## (100)-oriented orthorhombic V5Sn surface (Cmmm), 8.7 Å thick film
r2SCAN meta-GGA results
density of states within about 0.2 eV of the Fermi level: 1.044 states/eV per atom

## tetragonal AgSn4 (P4/nbm)
r2SCAN meta-GGA results
remark: doubtful
density of states within about 0.2 eV of the Fermi level: 0.398 states/eV per atom

## LaAu2Ag2 (I4/mmm), (100) surface, 8.0 Å film
EV93 results
remark: doubtful
density of states within about 0.2 eV of the Fermi level: 0.486 states/eV per atom

## monoclinic MoReS3Te (Pm), 2D form, 1 monolayer
DFT-LDA results
density of states within about 0.2 eV of the Fermi level: 0.642 states/eV per atom

## La4GeSb, (001) film, about 9 Å thick (on the ordered crystal's own axes), with As for the outermost Sb
vdW-DF3-opt2 results
density of states within about 0.2 eV of the Fermi level: 1.626 states/eV per atom

## (10-10)-oriented trigonal In2GaAs2Sb surface (P-3m1), 13.6 Å thick film
GGA-PBEsol results
density of states within about 0.2 eV of the Fermi level: 0.541 states/eV per atom

## LuAu4 (I4/m)
GGA-PBEsol results
density of states within about 0.2 eV of the Fermi level: 0.261 states/eV per atom

## (110)-oriented cubic Mn2RuSn surface (F-43m), 8.6 Å thick film
HSE06 hybrid DFT results
density of states within about 0.2 eV of the Fermi level: 0.344 states/eV per atom
spin polarisation near the Fermi level: 5.13 %
largest spin moment on one atom: 4.160 μB

## monoclinic V2Mo5 (C2/m)
vdW-DF3-opt1 results
density of states within about 0.2 eV of the Fermi level: 0.575 states/eV per atom

## (11-20)-oriented trigonal YScAu2Ga2 surface (P-3m1), 8.8 Å thick film
r2SCAN+SOC results
density of states within about 0.2 eV of the Fermi level: 0.513 states/eV per atom

## AuBi2As, film with its surfaces parallel to the (11-20) planes, roughly 10 angstroms thick, using the ordered phase's crystallographic axes, outermost gold atoms replaced by nickel
HSE06 hybrid DFT results
remark: doubtful
density of states within about 0.2 eV of the Fermi level: 0.472 states/eV per atom

## tetragonal CaY4Rh5 (P4/mmm)
r2SCAN meta-GGA results
density of states within about 0.2 eV of the Fermi level: 0.419 states/eV per atom

## VMo4Si3, (101) film, about 11 Å thick (on the ordered crystal's own axes), with Nb for the outermost Mo
HISS results
density of states within about 0.2 eV of the Fermi level: 0.473 states/eV per atom

## (10-11)-oriented trigonal YAlSi2 surface (P-3m1), 6.7 Å thick film
HSE06 hybrid DFT results
density of states within about 0.2 eV of the Fermi level: 0.453 states/eV per atom

## (100)-oriented tetragonal Co2PtNi surface (I4/mmm), 5.4 Å thick film
r2SCAN+rVV10 results
density of states within about 0.2 eV of the Fermi level: 0.928 states/eV per atom
spin polarisation near the Fermi level: -67.45 %
largest spin moment on one atom: 2.199 μB

## (10-10)-oriented trigonal Au3Bi5Sb surface (P31m), 17.6 Å thick film
GGA-PBEsol results
density of states within about 0.2 eV of the Fermi level: 0.503 states/eV per atom